DFT results

crystal, symmetry, method, highest polar longitudinal frequency [cm-1]
RbHSO₄ (rubidium hydrogen sulfate), P2₁/c, r2SCAN, 3021
ZnBeSe2, Cm, r2SCAN, 532
InSbS₄, P2/m, r2SCAN and r2SCAN+rVV10, 353
ZnMn₃O₁₀, P1, r2SCAN+U+rVV10 and HSE06, 1602
Ca₂MnVO₇, Cm, r2SCAN+U and HSE06, 994
MnGaF5, C2/c, r2SCAN+U and HSE06, 685
MnThSe₃, Cmcm, r2SCAN and PBEsol+U, 256
Ba₂Cu₂ZrSe₅, C2/m, r2SCAN and r2SCAN+rVV10, 231